Calculated properties

With DFT-HSE06, we obtain for Ag2AlGaS4 (No. 121) a calculated VBM–CBM gap of 2.2 eV.
Calculations on Hf2Zr4MnSn2 (No. 38) with HISS yield a calculated VBM–CBM gap of 0.0 eV.